First-principles data

rev-vdW-DF2 gives ZrCl4 adsorbed on clean tetragonal W2N(001) (β-Mo2N type) (coverage 0.68 per nm², intact) (remark: the surface is metastable, as it has a lower form) a shortest bond from adsorbate Zr to surface W of 2.95 angstrom.

PBEsol ΔSCF on r2SCAN+rVV10 geometries gives a surface In atom (bonded to 3 P, and to N of the adsorbate; 0.4 Å below the adsorbate-free surface's top heavy atom; one of 2 alike) beside intact adsorbed Hf(NMe2)4 on clean (110)-oriented InP surface (coverage 0.68 per nm²) (remark: its lab check passed, but had no case like this; its calibration, in a metal, may not carry over) a binding energy Eb of the indium 3d5/2 level with respect to the vacuum level of the surface without adsorbates (calibrated to one measured line) of 449.04 eV.